Calculated properties

- hydroxylated α-cristobalite SiO₂(101) (single silanols, 4.9 OH/nm²), Si atom (in C3H9ClSbSeSi; bonded to 3 C and Se) of the adsorbed product of the step O-SbCl2* + Se(SiMe3)2 → O-SbCl(Se(SiMe3))* + SiMe3Cl (earlier: SbCl3 binds at O-H and loses Cl as HCl), coverage 0.61 × 10¹⁴ cm⁻²: r2SCAN ΔSCF on r2SCAN+rVV10 geometries (remark: not checked against measurements; the product may have lower forms) initial-state part of the Si 2p3/2 shift (relative to Si bonded to 3 C and Se in gaseous Se(SiMe3)2) 0.44 eV